{"formula": "SiH3Br adsorbed on silicon-terminated C54-TiSi2(111) after deposition of 17.6 at./nm² of silicon", "case": "supercell area of 1.36 nm²", "xc": "rev-vdW-DF2", "remark": "the surface itself rearranges; the layer rearranges into a lower form than its reference; the layer has a lower arrangement that the search missed; the search may have missed a lower arrangement of the layer", "d(Si–H) in the adsorbate [Å]": 1.49, "d(Si–Br) in the adsorbate [Å]": 2.25}